First-principles data

compound & symmetry & system & method & remark & result \\
\hline
1T-HfTe2 & P-3m1 & - & r2SCAN-L & - & electronic density of states near the Fermi level (within about 0.4 eV) 0.215 states/eV per atom \\
HfNi2Te3 & C2/m & (001) surface, 14.2 Å film & r²SCAN & - & surface energy 0.41 J/m^2 \\
strontium copper platinum germanide (SrCuPtGe$_{2}$) & I$\bar{4}$m2 & - & optB86b-vdW & doubtful: it includes the strain energy of another functional's geometry & formation enthalpy -0.58 eV/atom \\
NaGaO2 & I-42d & (110) surface, 5.5 Å film & GGA-PBEsol & - & surface energy 1.13 J/m^2 \\